Within AM05, the (100) surface of Ba2Mn2OSe2F2 (I4/mmm) (6.4 Å film) is found to have a largest spin moment on one atom of 4.298 μB.
Within LAK, Al substituting for Ge (next to 2 S and 1 Se) in a sheet of Ge2SSe (25% Al) is found to have a largest spin moment on one atom of 0.241 μB.
The (0001) facet of CuMgO3 (R-3) (9.1 Å thin film) was studied in GGA-PBE, where its largest spin moment on one atom equals 0.657 μB.
Within r2SCAN meta-GGA, Fe2BiTiO6 (R3) (remark: not the ground state) is found to have a largest spin moment on one atom of 3.920 μB.
Within rev-vdW-DF2, α-MoCl3 (C2/m) is found to have a largest spin moment on one atom of 0.795 μB.
Within r2SCAN meta-GGA, the (100) surface of MgFeF4 (Cmmm) (13.3 Å film) is found to have a largest spin moment on one atom of 3.405 μB.
Within r2SCAN meta-GGA, V substituting for Mo in WMoO6 (P4cc) (1 in 4) is found to have a largest spin moment on one atom of 0.157 μB.
Within PBE+D3(BJ), the (001) facet of Zn2CuAs2O8 (P-1) (6.3 Å thin film) is found to have a largest spin moment on one atom of 0.694 μB.